DFT results

crystal & space group & system & functional & remark & result \\
\hline
YGe2NbO8 & I-4 & on the lattice of ScGe2NbO8 & HSE06 & - & theoretical bandgap 4.7 eV \\
Mo$_2$Nb$_2$RhTa & #107 & - & LDA & doubtful: it includes the strain energy of another functional's geometry & ΔE$_f$ -0.2 eV/atom \\
NaSr2RbCl6 & R3 & - & DD-r²SCANH & - & theoretical bandgap 8.8 eV \\
Ca$_2$PtSe & #166 & - & r2SCAN & without LO-TO splitting & highest optical phonon frequency at Γ 255 cm-1 \\